{"formula": "Sr2CuO3", "sg": "Immm", "case": "+2% uniaxial strain along [001], other dimensions held", "xc": "PBEsol+DMFT", "largest instantaneous moment of a d shell [μB]": 0.764}